Te-site OH substitutional in a freestanding trigonal-prismatic (2H) WTe2 monolayer
functional: HSE06
remark: the same atoms are lower as another defect; not checked against measurements
formation energy when neutral (from O2 gas, H2 gas and solid Te): -0.97 eV

luzonite Ga3AlAs4 [P-43m], H on As's site, an ordered alloy
functional: G0W0 from r2SCAN + r2SCAN relaxation energies
remark: not converged with the cell's size; not checked against measurements
(0/+2) transition level above the valence band: 0.71 eV
(−2/0) transition level above the valence band: 1.31 eV

Sn substituting for Al at the Σ3 (111)[1-10] symmetric tilt grain boundary in CsCl-type RuAl, 1.62 solute atoms per nm²
functional: PBEsol + Landauer transport
remark: the same calculation in r2SCAN missed its lab check on pure metals' clean boundaries; may not be converged
solute contribution to the specific grain boundary resistance: -0.19 fΩ m²
area-normalized resistance: 1.31 fΩ m²
average electron reflection coefficient: 64.4 %
Landauer conductance per unit area: 0.4922 ×10¹⁵ S/m²

single Mn adatom at a close-packed step of Au(100)
functional: transition-state theory on RPBE with r2SCAN+rVV10's prefactor
remark: the same calculation in r2SCAN+rVV10 missed its lab check on barriers
single-path hop rate of a step-attached adatom along the step foot at 25 °C: 75000 s⁻¹
single-path hop rate of a step-attached adatom along the step foot at 100 °C: 2.7e+06 s⁻¹
single-path hop rate of a step-attached adatom along the step foot at 250 °C: 1.6e+08 s⁻¹
single-path hop rate of a step-attached adatom along the step foot at 400 °C: 1.6e+09 s⁻¹

4H-CSi, point defect Ta_Si, 4H polytype, charge -1, spin 1, on the quasi-cubic site of Si, about C3v symmetry, nucleus: Ta with 5 C at 2.07 to 2.77 Å, part of the defect and with the most spin
functional: PBEsol on HSE06 geometries
remark: transition-metal guests' couplings missed their lab check; much of the isotropic part may be the PAW potential's error; the PAW potential made test molecules' isotropic parts too large; the orbital term is left out, and may be large; the isotropic part lacks core polarization
isotropic hyperfine coupling constant of ¹⁸¹Ta: -108 MHz

GaN, N_i-Si_Ga complex, charge +1, spin 1/2, about Cs symmetry, nucleus: Ga with 4 N at 1.93 to 1.95 Å, 4.55 Å from the atom with the most spin, mean of 2 alike
functional: DD-PBE0 on HSE06 geometries
remark: the isotropic part lacks core polarization
isotropic hyperfine parameter a(⁶⁹Ga): 7.16 MHz
axial hyperfine coupling constant b of ⁶⁹Ga (with A∥ = a + 2b): 1.53 MHz

Ge(111) with a monolayer of H (one on each outermost Ge atom), etch step (*Ge)SiBr3 + HCl(g) → *GeH + SiBr3Cl(g) (HCl breaking the last Si-Ge back bond), 1.25 nm² cell
functional: r2SCAN+rVV10
remark: its k-points omit Γ, so the gap may be too wide
HOMO level of the slab before the etch step (E_vac = 0): -4.95 eV
lowest unoccupied level of the slab relative to the vacuum level before reaction: -3.46 eV
E_HOMO − E_vac of the slab (after the step, any gaseous product desorbed): -4.69 eV

In-Ga-Zn oxide (amorphous, 3:1:1 metal atomic ratio), Zn atom (bonded to 4 O; 3.06 Å from the defect) at an O vacancy with one H 3.6 Å away (charge -1; as H on metal; the missing O was bonded to 3 In; the metals nearest to the vacant site are Ga at 1.7 Å, In at 1.7 Å, In at 2.3 Å, In at 3.1 Å and In at 3.1 Å)
functional: HSE06 on r2SCAN geometries
remark: such values missed their lab check; a learned potential made the glass; it may ionize in a larger cell; metals trap two of the electrons, and in HSE06 such forms are almost never as stable as charge +1
⁶⁷Zn quadrupolar coupling constant C_Q: 17.4 MHz

Si2H6* → 2 SiH3* on Cl-precovered Rh(211) (5.6 Cl/nm²), 1.07 nm² cell
functional: harmonic transition-state theory on RPBE//rev-vdW-DF2
remark: an adsorbed state may be short-lived; only a state on top of the layer, and a chemisorbed one may have been missed; it may split as it lands; the path may rise further; only an estimate, as no saddle converged; the reactant is unbound in this method, so this means little
log10(kf/s⁻¹) at 200 °C: 6.1
log10(kf/s⁻¹) at 300 °C: 6.9
log10(kf/s⁻¹) at 400 °C: 7.5

Si0.5Ge0.5(100)-2×1 with one H saturating the dangling bond of each dimer atom, etch step (*Ge)2(*SiH)Ge• + HCl(g) → (*Ge)2(*SiH)GeCl + H(g) (the dangling bond taking Cl from HCl), 1.22 nm² cell
functional: transition-state theory on RPBE//r2SCAN+rVV10
remark: r2SCAN+rVV10 missed its lab check on barriers; one random arrangement of the alloy; semilocal DFT tends to lower or remove radicals' barriers
common logarithm of the rate in s⁻¹ per empty site for crossing the barrier from the gas at 1 Torr and 25 °C: -13.5
common logarithm of the rate in s⁻¹ per empty site for crossing the barrier from the gas at 1 Torr and 250 °C: -5.8
common logarithm of the rate in s⁻¹ per empty site for crossing the barrier from the gas at 1 Torr and 600 °C: -1.5

hydroxylated monoclinic ZrO2(001), with 7.5 bridging OH per nm², reaction O-Zr(NMe2)3* + H2O → O-Zr(NMe2)2(OH)* + HNMe2 (co-reactant's ligand exchange; following O-H* + Zr(NMe2)4 → O-Zr(NMe2)3* + HNMe2; the grafted Zr is bonded to two O and one OH of the surface), 1.07 nm² cell
functional: RPBE//r2SCAN+rVV10
remark: r2SCAN+rVV10 missed its lab check on barriers; a higher saddle may lie on the way; a lower path may exist; the barrier may be largely the molecule's release from another site; the path ends above the lowest product, and the step's own rise may be far lower
effective activation barrier E_eff (maximum height of any state above any preceding state, desorption included): 0.97 eV

GaAs (110) surface, bare before adsorption, with 17.7 × 10¹⁴ Cl atoms/cm² adsorbed, removal of one surface atom as GaCl3(g), 1.35 nm² cell
functional: HSE06//r2SCAN+rVV10
remark: not checked against measurements; a rebuilt layer, which a real surface needn't reach; an upper bound
removal energy at the easiest site found, with any ligands taken from the surface: 0.05 eV

gaseous HfH2Cl2
functional: ωB97X-D3(BJ)
magnitude of the dipole moment: 0.22 D

first-order saddle point along the gas-phase abstraction path from YCl3 + CH3 to YCl2 + CH3Cl, doublet path
functional: ωB97X-D3(BJ)
absolute value of the imaginary frequency: 630 cm^-1
Y–C distance for the extra bond between the two reactants: 3.84 Å
Mayer bond order for the additional inter-reactant Y-C bond: 0.18
net charge of the first reactant fragment from Hirshfeld population analysis: -0.11 e
net spin population (α − β) on the first reactant moiety: 0.76

gaseous BMe2(dmp), name: (3-dimethylaminopropyl)dimethylborane
functional: B2GP-PLYP-D3(BJ)//ωB97X-D3(BJ)
remark: not checked against measurements
ionisation energy (vertical): 9.05 eV
adiabatic IP: 7.74 eV

In-Ga-Zn oxide (amorphous, 2:1:2 metal atomic ratio), O atom (bonded to 3 In and 1 Ga; 3.36 Å from the defect) at an O vacancy holding one H (charge -1; as H on metal; the missing O was bonded to 2 In and 1 Ga; nearest metals Ga at 1.6 Å, In at 1.6 Å, In at 2.8 Å, Ga at 3.2 Å and Zn at 3.5 Å)
functional: r2SCAN
remark: not checked against measurements; a learned potential made the glass; it may ionize in a larger cell; metals trap two of the electrons, and in HSE06 such forms are almost never as stable as charge +1; without the cell's charged background, about 0.2 eV higher per unit of positive charge; with the core hole its sign may differ
O 1s binding energy shift in the initial-state approximation, relative to the O mean in the pristine film: -0.30 eV
defect-induced initial-state shift in the O 1s binding energy of the same atom: -0.17 eV